Simulation summary

Gd$_2$HfN$_3$ [P$\bar{3}$m1] was studied in DFT-r2SCAN, where its unscreened free-carrier plasma energy ħω_p equals 4.70 eV, its smallest principal Drude plasma energy ħω_p equals 3.56 eV, its lowest plasmon energy equals 1.87 eV, its interband threshold energy E$_{ib}$ equals 0.33 eV, its width of the transparency window above the plasmon equals 0.52 eV and its opaque-surface solar absorptance α$_{sol}$ equals 49 %.

Within DFT-r2SCAN, the 121Sb Mössbauer spectrum of CoBiSb [Pmn2$_1$] is found to have a δ(Sb) relative to InSb of -0.34 mm/s, a Mössbauer quadrupole coupling of antimony of 8.57 mm/s, an antimony electric field gradient (V$_{zz}$) of -19.5 ×10²¹ V/m² and an EFG asymmetry parameter η at the Sb site of 0.09.

Within DFT-r2SCAN, Ca$_8$InGa$_2$ [C2/m] is found to have a NN Ca–Ga separation of 3.05 Å and a NN Ca–In separation of 3.28 Å.

Within r²SCAN + spin-orbit coupling, FeCoAl$_2$ [Pmma] is found to have a magneto-crystalline anisotropy energy density K$_{MCA}$ of 0.78 MJ/m³ and a magnetic anisotropy energy (MAE) of 0.12 meV per magnetic atom.